- Si, Zn_Si–Fe_i center, charge 0, spin 2, about Cs symmetry, nucleus: Si with 4 Si at 2.36 to 2.40 Å and 1 Fe at 2.91 Å, 2.91 Å from the atom with the most spin, mean of 2 alike: hybrid DFT (HSE06) (remark: the isotropic part lacks core polarization) principal ²⁹Si hyperfine value (smallest in size) -5.89 MHz, principal ²⁹Si hyperfine value (middle in size) -5.95 MHz, principal ²⁹Si hyperfine value (largest in size) -7.64 MHz